Computed values

ordered Ta₀.₂₅Nb₀.₇₅AsP in P1 was studied in DFT (r2SCAN), where its mean interatomic distance between tantalum and its 11 nearest neighbouring atoms equals 2.801 Å.